Simulation summary

formula  symmetry  functional  formation enthalpy [eV atom⁻¹]
monoclinic CdClI  P2_1/m  r2SCAN+rVV10  -1.16